Calculated properties

MACE-MPA-0 (machine-learned potential) predicts that LiCo2AlO4 in C2/m, monoclinic has a volume of 9.0 Å³/atom.
SevenNet-0 (machine-learned potential) gives CoAg2 in Fm-3m, cubic a formation energy of 0.70 eV/atom.
When CoFe (Pm-3m) is measured, the density is 8.23 g/cm³ (wairauite, calculated from X-ray cell) and a = 2.857 Å (CsCl type). PBEsol predicts that CsCl-type CoFe has a density of 8.584 g/cm³, a mean distance to the nearest neighbour of 2.434 Å, a lattice constant a of 2.811 Å and a mean distance from the Fe site to its 12 nearest neighbours of 2.560 Å.
HSE06 gives MgVAsO6 in Cm, monoclinic a calculated smallest direct gap of 3.896 eV.
PET-OMAD-S (machine-learned potential) gives YSc2AlN4 in Pm a lowest optical phonon at the zone centre (negative if imaginary) of 101.8 cm⁻¹.
PBE predicts that ThCr2Si2-type BaPd2As2 has a resistivity times mean free path, ρλ (along c) of 13.13 10⁻¹⁶ Ω m².
PBEsol predicts that TaMoCo2 in Cmmm, orthorhombic (applied [001]–[100] shear of +2.4%) has a lowest optical phonon at the zone centre (negative if imaginary) of 64.94 cm⁻¹.
MACE-MPA-0+D3(BJ) (machine-learned potential) gives PbSrHf2O6 in Pmm2, orthorhombic a volume of 14.2 Å³/atom.
PBE+D3(BJ) predicts that InVTe4 in P2/m has a magnetic moment of 0.15 μB/atom.
HSE06@PBE predicts that CdHgPBr in Pmm2, orthorhombic has a calculated smallest direct gap of 1.879 eV.
PBE predicts that PtPdSi2 in Cc, monoclinic (+3% biaxial strain parallel to (010)) has a lattice constant a of 7.314 Å, a lattice constant b of 11.82 Å, a lattice constant c of 5.809 Å, a density of 9.464 g/cm³, a mean distance to the nearest neighbour of 2.460 Å and a shortest distance from Si to its first shell of neighbours of 2.441 Å.
PET-MAD-S 1.6 (machine-learned potential) predicts that La2PdCuSb4 in P-4m2, tetragonal (-1.5% biaxial strain parallel to (001)) has a volume of 25.0 Å³/atom.
PBEsol gives Cu2GaBTe4 in I-4 a density of 6.215 g/cm³, a mean distance to the nearest neighbour of 2.400 Å, a lattice constant a of 5.802 Å, a lattice constant c of 11.40 Å and a mean distance from the Te site to its first shell of neighbours of 2.297 Å.
PBE gives a two-dimensional crystal of ordered MoS1.5Se0.5 (remark: doubtful) an electron affinity of 4.40 eV.
SevenNet-l3i5 (machine-learned potential) predicts that Zr2GeO6 in Immm, orthorhombic has a volume of 10.8 Å³/atom.
PBEsol predicts that FeSb in P63/mmc, hexagonal (AFM, alternating (0001) planes) has a density of states within about 0.4 eV of the Fermi level of 1.281 states/eV per atom, a largest spin moment on one atom of 0.000 μB and an energy relative to the ferromagnetic start of 114.8 meV per Fe atom.
PBEsol gives ScInN2 in Fd-3m an electron effective mass of 0.27 m_e.
PBEsol gives TaSiC2 in P3m1, trigonal (ordered P3m1 structure with 38% unlike-atom pairs) a density of states within about 0.4 eV of the Fermi level of 0.327 states/eV per atom.
PBE predicts that TiWO5 in Pmn21, orthorhombic has a hole mass (harmonic mean over directions) of 2.349 m_e.
SCAN gives KScHf2O6 in Amm2, orthorhombic (remark: doubtful: it includes the strain energy of another functional's geometry) a formation energy of -3.46 eV/atom.
MACE-MPA-0 (machine-learned potential) predicts that HfTiO2S2 in Cmmm (at 4 GPa) has a volume of 15.2 Å³/atom.
PBEsol predicts that ordered MnS0.5Te0.5 in Pm, monoclinic (+0.75% [100] uniaxial strain) (remark: doubtful) has a lattice constant a of 6.486 Å.
PBEsol gives Li4Cl3Br in C2/m (-2.4% biaxial strain in the (010) plane) an electron effective mass of 0.45 m_e.
PBE predicts that ordered PdGe0.25Si0.75 in Pm, monoclinic has a density of 7.813 g/cm³, a mean distance to the nearest neighbour of 2.468 Å, a lattice constant a of 5.668 Å, a lattice constant b of 3.513 Å, a lattice constant c of 6.218 Å and a β of the conventional cell of 90.02 °.
r2SCAN predicts that Li3TlTe3 in Pm-3m (+1% biaxial strain in the (111) plane) has a density of states within about 0.2 eV of the Fermi level of 0.408 states/eV per atom.
PET-OMat-S (machine-learned potential) gives Li2AgTl in Fm-3m, cubic a volume of 18.0 Å³/atom.
GLLB-SC predicts that BaHgF4 in R-3m has an electron effective mass of 0.77 m_e.
PBEsol predicts that cubic perovskite CsMgF3 (-3% [111] uniaxial strain) has a volume of 14.4 Å³/atom.
Experimentally, unstrained SrRuO3 (GdFeO3-type orthorhombic perovskite, Pnma) has a saturation moment per atom of 0.32 μB (approximate). PBE predicts that tetragonal perovskite SrRuO3 in I4/mcm, tetragonal (+1% [001] uniaxial strain) has a magnetic moment of 0.37 μB/atom.
Experiment gives InN (P63mc) a band gap of 0.7 eV (wurtzite, 298 K, approximate). mBJ predicts that InN has a calculated smallest direct gap of 0.710 eV.
PBEsol predicts that ordered Hf0.5Zr0.5O2 in P-4m2, tetragonal (+1.5% biaxial strain in (001), no Poisson relaxation) has a calculated smallest direct gap of 4.055 eV.
PBE predicts that Zr2Ni2ZnGe in Amm2 (+2% uniaxial strain along [010], other dimensions held) has a calculated band gap of 0.00 eV.